DFT results

bare W(110), surface W atom (bonded to 10 W, and to Cl and P of the adsorbate; 0.1 Å above the adsorbate-free surface's top heavy atom) beside reacted PCl3 (split into P (on W) and 3 × Cl (on W)), coverage 0.88 per nm² | r2SCAN+rVV10 (remark: other products may be lower) | minimum bond distance r_min(W–W) 2.72 Å | maximum bond distance r_max(W–W) 3.20 Å | length of the W-Cl bond to the adsorbed species 2.64 Å | length of the W-P bond to the adsorbed species 2.78 Å